Computed values

At the B3LYP-D4/C-PCM level, the first transition state in the aqueous cleavage of the Si-O bond of Si(OH)2F-OSi(OH)3 (a cluster model of SiO2) by H3PO4 (1 further explicit water, etchant at 1 mol/L, associative path; at this point: Si-O forms) shows a Si–O(leaving group) distance of 1.642 Å, a magnitude of the imaginary wavenumber of 78 cm^-1, an interatomic distance r(Si-O) for the developing bond of 2.088 Å and an angle between the incoming and leaving groups at the reaction center of 86 deg.
According to B3LYP-D4/C-PCM, the TS1 structure on the aqueous-phase pathway for Si–O scission of Si(OSiH3)(OH)2-OH (a molecular model of SiO2) by the H2PO4⁻ anion (3 further explicit waters, etchant at 1 mol/L, associative path; at this point: Si-O forms) has a Si–O(leaving group) distance of 1.690 Å, a magnitude of the imaginary wavenumber of 121 cm^-1, an interatomic distance r(Si-O) for the developing bond of 2.235 Å and an angle between the incoming and leaving groups at the reaction center of 176 deg.